formula	symmetry	case	theory	remark	⁹³Nb isotropic hyperfine coupling constant [MHz]
diamond cubic Si	Fd-3m	Nb on Si's site, charge 0, spin 1/2, about D2d symmetry, nucleus: Nb with 4 Si at 2.51 to 2.52 Å, part of the defect and with the most spin	DD-PBE0 on HSE06 geometries	transition-metal guests' couplings missed their lab check; much of the isotropic part may be the PAW potential's error; the PAW potential put a test molecule's isotropic part far off; the orbital term is left out, and may be large	-6.21